Simulation summary

Within G0W0@ωB97X-D3(BJ)//ωB97X-D3(BJ), gaseous SnH2(vinyl) (name: dihydrido(vinyl)tin) (remark: not checked against measurements) is found to have an EB of occupied level 1 (numbered from the HOMO, degenerate levels grouped) of 8.0 eV, an EB of occupied level 2 (numbered from the HOMO, degenerate levels grouped) of 10.4 eV, an EB of occupied level 3 (numbered from the HOMO, degenerate levels grouped) of 10.7 eV, an EB of occupied level 4 (numbered from the HOMO, degenerate levels grouped) of 11.1 eV, an EB of occupied level 5 (numbered from the HOMO, degenerate levels grouped) of 11.5 eV and an EB of occupied level 6 (numbered from the HOMO, degenerate levels grouped) of 11.8 eV. Within G0W0@ωB97X-D3(BJ)//ωB97X-D3(BJ), gaseous SbH2(OEt) (name: ethoxodihydridoantimony) is found to have an EB of occupied level 1 (numbered from the HOMO, degenerate levels grouped) of 9.9 eV. Within PBEsol on rescaled r2SCAN geometries, oxygen trapped by the molybdenum vacancy in Mo2C (Pbcn, orthorhombic) (remark: not checked against measurements; the lowest interstitial has a host atom off its site, which may take a high barrier to reach; in the undisturbed crystal it would dissolve less, bind to vacancies more strongly and perhaps move faster; a lower form may have been missed) is found to have a log₁₀(N_vac/N_host) for a trapped O fraction of 0.5 at T = 100 °C of -17.5, a log₁₀(N_vac/N_host) for a trapped O fraction of 0.5 at T = 400 °C of -9.8 and a log₁₀(N_vac/N_host) for a trapped O fraction of 0.5 at T = 800 °C of -6.2. Within ωB97M-V/C-PCM//B3LYP-D4, B–O bond cleavage in B(OH)2-OSi(OH)3 (a borosilicate glass cluster model) by OH⁻ in aqueous solution (no explicit water beyond the model, etchant concentration 1 mol·L⁻¹, associative mechanism) (remark: this method missed its lab check; the change with temperature is unreliable; with so few waters the barrier may be far off) is found to have a base-10 logarithm of the per-bond Eyring rate in s⁻¹ at 80 °C and an etchant concentration of 1 mol L⁻¹ of 3.8. Within hybrid DFT (HSE06), substitutional Hf on the Al site adjacent to substitutional Hf on the Al site (Hf_Al–Hf_Al) in alpha-Al2O3 (R-3c, rhombohedral) (charge -1, spin 1/2, about Ci symmetry, nucleus: Al with 6 O at 1.83 to 1.99 Å, 3.23 Å from the atom with the most spin, mean of 2 alike) is found to have a ²⁷Al nuclear quadrupole coupling constant (NQCC) of -4.17 MHz, an asymmetry parameter of the electric-field-gradient (EFG) tensor of 0.46, a spin-up minus spin-down electron count in the atom's Voronoi cell of 0.007 electrons, a PAW-sphere s spin population of the atom of 0.002 electrons, a site-projected net spin of p character (PAW sphere) of -0.001 electrons and an integrated d spin density inside the atomic PAW sphere of 0.002 electrons. La on Hf's site next to interstitial H in HfSiO4 (I41/amd) (charge +2, spin 1, about C1 symmetry, nucleus: O with 1 Si at 1.64 Å and 1 Hf at 2.07 Å, 6.67 Å from the atom with the most spin) was studied in r2SCAN on HSE06 geometries (remark: the defect's images may have set the spin's place; in a test radical the isotropic part was over 25% off the all-electron value), where its ¹⁷O hyperfine coupling (Axx + Ayy + Azz)/3 equals -42.7 MHz and its electron–nuclear dipolar coupling constant T for ¹⁷O (A∥ = A_iso + 2T) equals -39.6 MHz. Within r2SCAN on r2SCAN+rVV10 geometries, a Cl atom (bonded to Si of the surface) of reacted SiH2Cl2 (split into ClH2Si (on Si) and Cl (on Si)) on bare Si(111), with adatoms and rest atoms (2×2) (adsorbed at a surface density of 0.65 × 10¹⁴ per cm²) (remark: the real surface's full reconstruction is left out; other products may be lower) is found to have a ground-state q_Bader(Cl) of -0.75 e, a q_Bader(Cl) with the core hole (hole charge included) of -0.03 e and a gain in QTAIM electron population of the adsorbate due to the core hole (exaggerates the charge transfer) of 0.26. Substitutional Fe on the Zr site (Fe_Zr) in monoclinic ZrO2 (charge state -1, 5 unpaired electrons, free-carrier scattering neglected, directionally averaged) was studied in r2SCAN + T-matrix and Boltzmann transport (remark: this method missed its lab check on dopants that give free carriers; the defect's scattering is probably a little low; leaves out scattering by the defect's spin or reorientation; the host's anharmonic force constants fit less well than usual), where its κ_lat(300 K) at a defect concentration of 1×10¹⁷ cm⁻³ equals 10.8 W/(m·K), its κL at 300 K with 1 × 10¹⁸ defects/cm³ equals 10.7 W/(m·K), its lattice thermal conductivity at 300 K for a defect concentration of 1 × 10¹⁹ cm⁻³ equals 10.6 W/(m·K), its κL at 300 K with 1 × 10²⁰ defects/cm³ equals 9.20 W/(m·K) and its phonon thermal conductivity at 300 K and a defect density of 1 × 10²¹ cm⁻³ equals 5.49 W/(m·K).